Ga4N3As in Pm, neutral Ga vacancy (site 7 of 8), 32-atom cell | r2SCAN (remark: doubtful: the result may have an error that comes from the set-up or the analysis) | average outward displacement of the defect's nearest neighbors 0.382 Å
Y3TaPt12 in P4/mmm, #123, Ta_Y (q = 0) center (site 2 of 2), 32-atom supercell | r2SCAN | average outward displacement of the defect's nearest neighbors -0.068 Å | largest displacement magnitude among host-lattice atoms 0.116 Å
Ni5Ga2Sb in I4/mmm, #139, Ga_Sb (q = 0) center, 32-atom supercell | r2SCAN | average outward displacement of the defect's nearest neighbors -0.048 Å | largest displacement magnitude among host-lattice atoms 0.058 Å
Mn2FeSi in I4/mmm, #139, V_Si (q = 0) center, 32-atom supercell | r2SCAN | average outward displacement of the defect's nearest neighbors -0.153 Å | largest displacement magnitude among host-lattice atoms 0.176 Å
K2TiNbO6 in P4mm, #99, V_O (q = 0) center (site 4 of 4), 30-atom supercell | r2SCAN | average outward displacement of the defect's nearest neighbors 0.157 Å | largest displacement magnitude among host-lattice atoms 0.319 Å
TiSnS2Se2 in Cm, #8, V_Se (q = 0) center (site 3 of 3), 36-atom supercell | r2SCAN | average outward displacement of the defect's nearest neighbors 0.356 Å | largest displacement magnitude among host-lattice atoms 0.448 Å
In5Ga2P6As in P1, neutral In vacancy (site 2 of 5), 28-atom cell | r2SCAN | average outward displacement of the defect's nearest neighbors -0.167 Å | largest displacement magnitude among host-lattice atoms 0.310 Å
LaAg5 in F-43m, #216, V_Ag (q = 0) center (6-fold site), 24-atom supercell | r2SCAN | average outward displacement of the defect's nearest neighbors -0.071 Å | largest displacement magnitude among host-lattice atoms 0.102 Å
Ga2Al6As5Sb3 in Cm, #8, V_As (q = 0) center (site 3 of 5), 48-atom supercell | r2SCAN | average outward displacement of the defect's nearest neighbors -0.369 Å | largest displacement magnitude among host-lattice atoms 1.032 Å
Au2In6Sn in P-3m1, #164, V_Au (q = 0) center, 36-atom supercell | r2SCAN | average outward displacement of the defect's nearest neighbors -0.149 Å | largest displacement magnitude among host-lattice atoms 0.238 Å
BaLa2Mn2O7 in I4/mmm, #139, Ba_La (q = 0) center, 24-atom supercell | r2SCAN | average outward displacement of the defect's nearest neighbors 0.078 Å | largest displacement magnitude among host-lattice atoms 0.285 Å
InAl3PAs3 in P3m1, #156, V_As (q = 0) center (site 1 of 6), 48-atom supercell | r2SCAN | average outward displacement of the defect's nearest neighbors -0.353 Å | largest displacement magnitude among host-lattice atoms 1.128 Å
Ga5Al3P5As3 in Pm, #6, As_Al (q = 0) center (site 2 of 3), 32-atom supercell | r2SCAN | average outward displacement of the defect's nearest neighbors 0.094 Å | largest displacement magnitude among host-lattice atoms 0.127 Å
Sc2InAl2N5 in Imm2, neutral In-on-Sc antisite (site 2 of 2), 50-atom cell | HSE06 | average outward displacement of the defect's nearest neighbors 0.044 Å | largest displacement magnitude among host-lattice atoms 0.060 Å
Nb3MoS7Se in R3m, #160, V_Nb (q = 0) center (site 3 of 3), 36-atom supercell | r2SCAN+rVV10 | average outward displacement of the defect's nearest neighbors 0.406 Å | largest displacement magnitude among host-lattice atoms 1.083 Å
Co6AlGe in P4/mmm, #123, V_Co (q = 0) center (site 3 of 3), 32-atom supercell | PBEsol | average outward displacement of the defect's nearest neighbors -0.135 Å | largest displacement magnitude among host-lattice atoms 0.199 Å